According to the study of a defect (r²SCAN, against HSE06's band edges), a magnesium dopant on a tin site (Mg(Sn)) in ZnIn2SnO6 (space group R3) has a defect formation energy (DFE) with EF at the center of the band gap, under defect-favoring growth conditions of 3.22 eV.

According to DFT-r2SCAN, a (121)-oriented surface of MgCu3 (space group Pmmn) has a work function φ of 4.14 eV.